Calculated properties

The (11-20) surface of Ti4SiPd (P-6m2) (9.0 Å film) was studied in PW91, where its work function equals 3.71 eV.
The As(Si) defect (next to 1 Co and 3 Ni) in Co2NiSi6 (#164) (x_As = 4.17%) was studied in optB88-vdW, where its density of states within about 0.4 eV of the Fermi level equals 0.251 states/eV per atom.
The C(N) defect in germanium nitride (#220) (1 in every 16 substituted) was studied in DFT-PBEsol, where its net spin moment of the cell equals 1 μB and its largest spin moment on one atom equals 0.406 μB.
Within DFT-PBEsol, the tetragonal zinc diphosphide(001) surface (thickness t = 9.2 Å) is found to have a surface energy of 0.61 J/m2.
The Si(C)^{0} defect in 3C-silicon carbide (54 atoms per supercell) was studied in DFT (LDA), where its mean outward shift of the defect site's first shell of neighbours equals 0.241 Å and its largest shift of a host atom equals 0.241 Å.
InAgTe2 (#113) was studied in DFT-r2SCAN, where its density of states within about 0.2 eV of the Fermi level equals 0.197 states/eV per atom.
The Bi(i)^{0} defect in Mg3SbBi (#156) (-0.8% biaxial (0001) strain, 45-atom supercell, elemental reference states) was studied in DFT-PBEsol (remark: doubtful), where its formation energy equals 1.68 eV.
The v(Se)^{0} defect (next to 3 W) in WVSe4 (#187) (pure-element reservoirs, 24-atom supercell) was studied in PBE+D3(BJ), where its formation energy equals 3.23 eV.